DFT results

stack of two antiparallel HfS2 monolayers slipping from the AbC AcB to the AbC BaC stacking sequence, under a normal load of 8 GPa, stacking sequence read from the bottom, uppercase = anion by optB86b-vdW (remark: not checked against measurements; sensitive to the choice of valence shells) -> energy of a shear domain wall (Frenkel-Kontorova model) 1.407 eV/nm, energy of a tensile domain wall (Frenkel-Kontorova model) 2.190 eV/nm, width of a tensile domain wall (Frenkel-Kontorova model) 3.46 nm
non-crystalline In–Ga–Zn oxide with [In]:[Ga]:[Zn] = 1:1:4, Zn atom (bonded to 4 O; 3.65 Å from the defect) at an O vacancy (charge 0; the missing O was bonded to 1 Ga and 2 Zn; nearest metals Zn at 1.5 Å, Ga at 1.6 Å, Zn at 1.8 Å, Zn at 3.4 Å and In at 3.6 Å) by r2SCAN (remark: such values missed their lab check; a learned potential made the glass) -> quadrupole coupling C_Q of ⁶⁷Zn 9.4 MHz, field-gradient asymmetry η 0.75
unsupported (011) nanosheet comprising 5 cationic layers of orthorhombic Pca21-ZrO2, polar axis ∥ c, adsorbate-free by r²SCAN+rVV10 (remark: not checked against measurements; it may have no barrier to the lower form; only metastable) -> mean bond length in cation layer 1 (counted from the polarization's positive face) 2.085 Å, mean bond length in cation layer 2 (counted from the polarization's positive face) 2.155 Å, mean bond length in cation layer 3 (counted from the polarization's positive face) 2.126 Å, mean bond length in cation layer 4 (counted from the polarization's positive face) 2.141 Å, mean bond length in cation layer 5 (counted from the polarization's positive face) 2.096 Å
W(110) (clean surface), reaction Mo(NtBu)2(NMe2)2 → Mo(NtBu)(NMe2)2* + NtBu* (Mo(NtBu)2(NMe2)2 = bis(tert-butylimido)bis(dimethylamido)molybdenum) at a full inhibitor layer of butylphosphonic acid (bound by BuPO3H2 → PC4H10O3* + ½ H2; 5.4 per nm²), 1.48 nm² supercell, gas pressure 10 Pa by transition-state theory on optB88-vdW//r²SCAN+rVV10 (remark: not checked against measurements; a structure isn't fully relaxed; a surface atom is drawn up, over an unknown barrier; from a constrained structure, not a true saddle; its electronic state is in doubt; the inhibitors move aside, over an unknown barrier; the top may be a constrained point on the way into the layer; with estimated vibrations) -> log10 of the rate constant of the reaction from the adsorbed state in s⁻¹ (250 °C) -94.4
gas-phase reaction cyclo[CH(CH(CH3)2)CH2CH2CH(CH3)CH2CH2] → cyclo[CH(CH3)CH2CH2CH(CHCH3)CH2CH2] + CH3 by a collision-limit estimate on ωB97M-V//PBE0-D3(BJ) with Lindemann falloff (remark: not checked against measurements) -> log10 of an upper bound on the rate constant in s⁻¹ (300 °C, in 100 Pa of N2) -12.6
non-crystalline InGaZnO4 formed by cooling at 270 kelvin per picosecond, O atom (bonded to 1 Ga and 3 Zn; 3.07 Å from the defect) at an O vacancy (charge +2; the missing O was bonded to 1 In, 1 Ga and 2 Zn; nearest metals In at 2.2 Å, Ga at 2.4 Å, Zn at 2.4 Å, Zn at 2.5 Å and In at 3.6 Å) by LAK on r²SCAN geometries (remark: such values missed their lab check; a learned potential made the glass; the sign means little, as η is near 1) -> quadrupole coupling C_Q of ¹⁷O -2.85 MHz
gas-phase reaction HMe-amd → CH3NC(CH3)NCH2 + H2, HMe-amd: N,N'-dimethylacetamidine by ωB97M-V//PBE0-D3(BJ) (remark: this method missed its lab check on main-group barriers) -> activation enthalpy at 298 K (one step) 320.1 kJ/mol
wurtzite AlN co-doped with Zn (4.17% of cation sites) and V (2.08% of cation sites), unstressed, disorder represented by a single Al45Zn2VN48 quasirandom cell by LDA (remark: not checked against measurements) -> lattice constant a 3.096 Å, lattice constant c 4.953 Å
gaseous Hf(CH3O)Cl3 by ωB97X-D3(BJ) -> dipole moment 3.44 D
Si in Fd-3m, ordered alloy with Se on 1 of 16 Si sites, neutral Si15Se cell of symmetry F-43m, in shear on (111) along [11-2], other stresses relaxed by PBEsol -> true shear stress (at 21% shear strain) 4.02 GPa, true shear stress (at 24.5% shear strain) 4.49 GPa, true shear stress (at 28% shear strain) 4.92 GPa, true shear stress (at 31.5% shear strain) 5.06 GPa, true shear stress (at 35% shear strain) 5.00 GPa, true shear stress (at 38.5% shear strain) 4.72 GPa
bare Rh(111) slab, surface Rh atom (bonded to 9 Rh, and to F of the adsorbate; level with the adsorbate-free surface's top heavy atom; one of 3 alike) beside adsorbed atomic F, surface coverage 1.01 nm⁻² by r²SCAN+rVV10 -> shortest bond length Rh-Rh 2.60 Å, longest bond length Rh-Rh 2.74 Å, bond length Rh-F (to the adsorbate) 2.21 Å
reaction Ru(Me-amd)* + O* → Ru(CH3NC(CH3)NCH2)* + OH* on Ru(10-11), Me-amd: N,N'-dimethylacetamidinate by RPBE//rev-vdW-DF2 -> activation barrier from the separately adsorbed reactants 1.50 eV